Calculated properties

The $\mathrm{Ca_{Al}}$-$\mathrm{Ti_{Al}}$ associate in wurtzite AlN (charge +1, spin 1/2, about C1 symmetry, nucleus: Ca with 5 N at 2.16 to 2.84 Å, part of the defect, 2.21 Å from the atom with the most spin) was studied in r2SCAN on HSE06 geometries (remark: the isotropic part lacks core polarization), where its A$_{iso}$(⁴³Ca) equals -9.25 MHz and its anisotropic ⁴³Ca hyperfine constant b (A∥ = a + 2b) equals -8.75 MHz.